When CuIn₂O₆Sn (P6̄m2) (constrained to the CdIn₂SnO₆ lattice) is calculated with DFT (PBEsol) (remark: doubtful), the spin polarisation near the Fermi level is 11.83 %.

When FeMn₂Te₃ (R3̄c) (at a pressure of 8 GPa) is calculated with DFT (PBEsol) (remark: doubtful), the spin polarisation near the Fermi level is -14.75 % and the largest spin moment on one atom is 1.261 μB.

We ran DFT (LDA) on HfVO4 (Pmc21) (+1% uniaxial strain along [001]) (remark: doubtful) and found that its spin polarisation near the Fermi level is 47.84 %.

When Co₂Fe₂N (P4/mmm) (at a pressure of 5 GPa) is calculated with DFT (PBE) (remark: doubtful), the spin polarisation near the Fermi level is -48.52 %.

When HfO₈Ti₂V (Cmm2) (+1% biaxial strain parallel to (100)) is calculated with DFT (PBE) (remark: doubtful), the spin polarisation near the Fermi level is 92.61 %.

When CoMoSi (F4̄3m) (constrained to the HfCoSi lattice) is calculated with DFT (LDA) (remark: doubtful), the spin polarisation near the Fermi level is 31.72 %.

We ran DFT (PBEsol) on CeGa2 (P6/mmm) and found that its spin polarisation near the Fermi level is 64.08 % and its largest spin moment on one atom is 0.389 μB.

We ran DFT (PBE) on Sr2RuNbO6 (P4/mmm) (+2% uniaxial strain along [110], other dimensions held) (remark: doubtful) and found that its spin polarisation near the Fermi level is -48.73 %.

We ran DFT (PBEsol) on CoF₆Hf (Fm3̄m) and found that its spin polarisation near the Fermi level is -100 % and its largest spin moment on one atom is 2.563 μB.

We ran DFT (PBEsol) on Mn2Co5Pt (P4/mmm) and found that its spin polarisation near the Fermi level is -8.92 % and its largest spin moment on one atom is 1.742 μB.

When antiperovskite Fe₃GaN (Pm3̄m) is calculated with DFT (PBE), the spin polarisation near the Fermi level is -11.82 % and the largest spin moment on one atom is 1.816 μB.

We ran DFT (PBEsol) on MnFeCo3Ni3 (P4mm) (+4.5% uniaxial strain along [001]) (remark: doubtful) and found that its spin polarisation near the Fermi level is -9.36 % and its energy relative to the unstrained cell is 10.17 meV/atom.

We ran BLYP on a 2D sheet of Se₆VZr₂ and found that its spin polarisation near the Fermi level is 83.11 % and its largest spin moment on one atom is 1.112 μB.

We ran DFT (PBE) on Sr3HfRuO7 (I4mm) (+1.6% biaxial strain in the (001) plane) and found that its spin polarisation near the Fermi level is -53.81 %, its largest spin moment on one atom is 1.513 μB and its mean in-plane stress, positive in tension is 4.044 GPa.

When spinel Mg₂O₄V (in the ferromagnetic phase) is calculated with PBE+U (remark: doubtful), the spin polarisation near the Fermi level is 100 %.

When Mg2Co3Pt3C2 (P-4m2) is calculated with SCAN, the spin polarisation near the Fermi level is -27.23 % and the largest spin moment on one atom is 1.728 μB.